First-principles data

| crystal | symmetry | method | surface energy [J/m2] |
|---|---|---|---|
| CN2Ti8 (010) surface | C2/m | DFT-r2SCAN | 2.31 |